Simulation summary

According to r²SCAN, an O atom (of a hydroxyl; neighbours In at 2.13 Å (which has 6 O), In at 2.16 Å (6 O); H at 0.992 Å; 0.99 Å from the defect) at interstitial H (charge +1; as a hydroxyl; nearest metals In at 2.6 Å, In at 2.7 Å, In at 3.0 Å, In at 3.1 Å and In at 3.1 Å) in indium zinc oxide (amorphous, 2 In per 1 Zn) (remark: such values missed their lab check; a learned potential made the glass; includes a lasting rearrangement of the glass; the sign means little, as η is near 1) has a quadrupole coupling C_Q of ¹⁷O of -4.83 MHz and a field-gradient asymmetry η of 0.96.
According to r²SCAN, an O atom (bonded to 3 In and 1 Zn; 3.52 Å from the defect) at an O vacancy (charge +2; the missing O was bonded to 2 In and 1 Zn; nearest metals Zn at 2.3 Å, In at 2.3 Å, In at 2.8 Å, In at 3.1 Å and In at 3.2 Å) in amorphous indium gallium zinc oxide with an atomic ratio of In:Ga:Zn = 2:1:3 (remark: such values missed their lab check; a learned potential made the glass) has a quadrupole coupling C_Q of ¹⁷O of -3.16 MHz and a field-gradient asymmetry η of 0.77.
According to HSE06 on r2SCAN geometries, an O atom (bonded to 3 Ga; 2.89 Å from the defect) (the lower in coupling of 2 such) at interstitial H (charge -1; as a hydroxyl; nearest metals Ga at 2.5 Å, Ga at 2.6 Å, Ga at 2.9 Å, Ga at 3.2 Å and Ga at 3.2 Å) in amorphous-phase Ga$_2$O$_3$ (remark: such values missed their lab check; a learned potential made the glass; it may ionize in a larger cell; metals trap two of the electrons) has a quadrupole coupling C_Q of ¹⁷O of 5.51 MHz.
At the r²SCAN level, an O atom (bonded to 1 In and 2 Ga; 3.78 Å from the defect) at an O vacancy (charge 0; the missing O was bonded to 3 Ga; nearest metals Ga at 1.5 Å, Ga at 1.6 Å, Ga at 2.6 Å, Ga at 3.5 Å and Zn at 3.5 Å) in amorphous indium gallium zinc oxide with an atomic ratio of In:Ga:Zn = 1:4:1 (remark: such values missed their lab check; a learned potential made the glass) shows a quadrupole coupling C_Q of ¹⁷O of 5.03 MHz and a field-gradient asymmetry η of 0.56.
According to HSE06 on r2SCAN geometries, an O atom (bonded to 1 Ga and 3 Zn; 3.86 Å from the defect) at an O vacancy holding two H (charge 0; as two H on metals; the missing O was bonded to 1 Ga and 3 Zn; nearest metals Zn at 1.6 Å, Ga at 2.0 Å, Zn at 2.2 Å, Zn at 2.3 Å and Ga at 3.3 Å) in amorphous Ga-Zn oxide (Ga:Zn = 1:5) (remark: such values missed their lab check; a learned potential made the glass; the sign means little, as η is near 1) has a quadrupole coupling C_Q of ¹⁷O of -2.74 MHz.
At the r²SCAN level, an O atom (bonded to 1 Ga and 2 Zn at 1.80 to 1.94 Å) in amorphous Ga-Zn oxide (Ga:Zn = 1:1) (defect-free, quenched sample 6) (remark: such values missed their lab check; a learned potential made the glass; the sign means little, as η is near 1) shows a quadrupole coupling C_Q of ¹⁷O of 3.93 MHz and a field-gradient asymmetry η of 0.93.
At the HSE06 on r2SCAN geometries level, an O atom (bonded to 2 Ga and 1 Zn at 1.84 to 2.01 Å) in gallium zinc oxide (amorphous, 5 Ga per 1 Zn) (melt-quench model no. 5, without defects) (remark: such values missed their lab check; a learned potential made the glass) shows a quadrupole coupling C_Q of ¹⁷O of 5.70 MHz.
According to r²SCAN, an O atom (bonded to 3 In; to 2 In and 1 Ga without the defect; 1.81 Å from the defect) at interstitial H (charge -1; as a hydroxyl; nearest metals In at 2.4 Å, In at 2.5 Å, In at 2.5 Å, In at 2.6 Å and Ga at 3.0 Å) in indium gallium oxide (amorphous, 2 In per 1 Ga) (remark: such values missed their lab check; a learned potential made the glass; metals trap two of the electrons, and in HSE06 such forms are almost never as stable as charge +1; includes a lasting rearrangement of the glass) has a quadrupole coupling C_Q of ¹⁷O of 5.01 MHz and a field-gradient asymmetry η of 0.60.
At the HSE06 on r2SCAN geometries level, an O atom (bonded to 1 In and 2 Ga; 2.75 Å from the defect) at an O vacancy (charge +2; the missing O was bonded to 2 In and 2 Ga; nearest metals Ga at 2.4 Å, In at 2.5 Å, Ga at 2.6 Å, In at 2.9 Å and In at 3.6 Å) in amorphous In-Ga-Zn oxide (In:Ga:Zn = 2:3:1) (remark: such values missed their lab check; a learned potential made the glass) shows a quadrupole coupling C_Q of ¹⁷O of 4.24 MHz.
According to HSE06 on r2SCAN geometries, an O atom (bonded to 3 In at 2.12 to 2.19 Å) in indium zinc oxide (amorphous, 5 In per 1 Zn) (melt-quench model no. 3, without defects) (remark: such values missed their lab check; a learned potential made the glass) has a quadrupole coupling C_Q of ¹⁷O of 5.51 MHz.
At the HSE06 on r2SCAN geometries level, an O atom (neighbours Ga at 1.87 Å (which has 3 O), Ga at 1.89 Å (4 O), Zn at 2.05 Å (4 O); 2.21 Å from the defect) at an O vacancy holding one H (charge -1; as H on metal; the missing O was bonded to 1 In, 1 Ga and 1 Zn; nearest metals Zn at 1.7 Å, In at 2.0 Å, Ga at 2.6 Å, Ga at 3.4 Å and Ga at 3.6 Å) in amorphous InGaZnO$_4$ quenched at 3 K/ps (remark: such values missed their lab check; a learned potential made the glass; metals trap two of the electrons, and in HSE06 such forms are almost never as stable as charge +1) shows a quadrupole coupling C_Q of ¹⁷O of 5.52 MHz and a field-gradient asymmetry η of 0.40.
At the HSE06 on r2SCAN geometries level, an O atom (bonded to 3 Ga; 3.23 Å from the defect) at an O vacancy with one H 3.0 Å away (charge +1; as H on metal; the missing O was bonded to 2 In and 2 Ga; the metals nearest to the vacant site are In at 2.2 Å, Ga at 2.4 Å, Ga at 2.4 Å, In at 2.8 Å and Ga at 3.4 Å) in indium gallium oxide (amorphous, 1 In per 1 Ga) (remark: such values missed their lab check; a learned potential made the glass) shows a quadrupole coupling C_Q of ¹⁷O of 5.33 MHz.
At the r²SCAN level, an O atom (bonded to 1 Ga and 3 Zn at 1.89 to 2.35 Å) in amorphous In-Ga-Zn oxide (In:Ga:Zn = 1:3:2) (defect-free, quenched sample 6) (remark: such values missed their lab check; a learned potential made the glass) shows a quadrupole coupling C_Q of ¹⁷O of 3.46 MHz and a field-gradient asymmetry η of 0.12.
At the r²SCAN level, an O atom (bonded to 3 In; 2.96 Å from the defect) at two interstitial H from a split H2 (charge 0; as one H on metal and a hydroxyl; the metals nearest to either H are In at 1.9 Å, In at 2.0 Å, In at 2.5 Å, In at 2.6 Å and In at 2.7 Å) in amorphous indium gallium zinc oxide with an atomic ratio of In:Ga:Zn = 10:1:1 (remark: such values missed their lab check; a learned potential made the glass) shows a quadrupole coupling C_Q of ¹⁷O of 3.64 MHz and a field-gradient asymmetry η of 0.57.
According to LAK on r2SCAN geometries, an O atom (bonded to 3 Zn; to 4 Zn without the defect; 2.73 Å from the defect) at interstitial H (charge -1; as H on metal; nearest metals Zn at 1.7 Å, In at 2.0 Å, Zn at 2.7 Å, In at 2.8 Å and Zn at 2.9 Å) in indium zinc oxide (amorphous, 1 In per 2 Zn) (remark: such values missed their lab check; a learned potential made the glass; usually not the lowest form at this charge; includes a lasting rearrangement of the glass) has a quadrupole coupling C_Q of ¹⁷O of 4.66 MHz.
According to LAK on r2SCAN geometries, an O atom (bonded to 3 In; 2.84 Å from the defect) at interstitial H (charge -1; as H on metal; nearest metals In at 1.8 Å, In at 1.9 Å, In at 2.9 Å, In at 3.2 Å and In at 3.3 Å) in indium gallium oxide (amorphous, 3 In per 1 Ga) (remark: such values missed their lab check; a learned potential made the glass; usually not the lowest form at this charge) has a quadrupole coupling C_Q of ¹⁷O of 6.16 MHz.